DFT results

Q: What does r2SCAN+rVV10 give for ordered Sn0.2Si0.3Ge0.5 in R3m (shear strain of +2.25% between the [0001] and [1-100] directions)?
A: The energy relative to the unstrained cell is 1.608 meV/atom and the shear stress is 0.955 GPa.